First-principles data

With rMS-RPBEl, we obtain for Mo2SSe3 [Pm] a computed energy gap of 0.00 eV.
With GW (G0W0 from HSE06), we obtain for Sc4Se5Te [C2] a computed energy gap of 2.17 eV.
With HSE, we obtain for Al3Fe4Ge [P4/mmm] a computed energy gap of 0.00 eV.
Calculations on BaSb4 [P21/c] with GGA-PBEsol yield a computed energy gap of 0.00 eV.
With HSE06+D3(BJ), we obtain for S3Se2TeZr3 [P3m1] (+0.8% equibiaxial strain in (0001)) a computed energy gap of 0.00 eV.
With r²SCAN, we obtain for Pb3SSe3Zn [Amm2] (pressure: 0.5 GPa) a computed energy gap of 0.71 eV.
Calculations on Sn3HfS3Se5 [P3m1] (+2% biaxial strain in the (0001) plane) with HSE yield a computed energy gap of 1.37 eV.
Calculations on Sc4Bi3S [Cmmm] with r²SCAN yield a computed energy gap of 0.00 eV.
With r²SCAN, we obtain for CoCu4Ni5 [P4/mmm] a computed energy gap of 0.00 eV.
With HSE12s, we obtain for Hf2NiSi2 [C2/m] (-2.4% equibiaxial strain in (001)) a computed energy gap of 0.00 eV.
Calculations on Br5Cs2Li2Na [P1] with evGW0@r²SCAN yield a computed energy gap of 7.09 eV.
With PBEsol+D3(BJ), we obtain for C14H10N4O4 [P-1] (pressure: 1 GPa) a computed energy gap of 2.28 eV.
With DD-PBE0, we obtain for S4SnTe [P2/m] ([100]–[010] shear strain: +3%) a computed energy gap of 1.14 eV.
With evGW@r²SCAN, we obtain for LiIn3Sb2Te2 [P-4m2] a computed energy gap of 1.07 eV.
With HSE06+D3(BJ), we obtain for BiSF [P3m1] a computed energy gap of 2.14 eV.
With r²SCAN, we obtain for Ru6Cd5P [Immm] (at 20 GPa) a computed energy gap of 0.00 eV.